Computed values

Calculations on an In atom (with a share of the trapped electrons; neighbours O at 2.09, 2.15 and 2.18 Å; nearest metal Zn at 2.79 Å; 1.62 Å from the defect) at an O vacancy (charge 0; the missing O was bonded to 1 In, 1 Ga and 1 Zn; nearest metals In at 1.6 Å, Ga at 1.7 Å, Zn at 1.8 Å, In at 3.7 Å and Zn at 4.0 Å) in amorphous InGaZnO4 of low density (4.75 g/cm³) with HSE06 ΔSCF on r²SCAN geometries (remark: not checked against measurements; a learned potential made the glass) yield a ΔBE(In 3d) relative to the In mean in the defect-free film of 0.15 eV.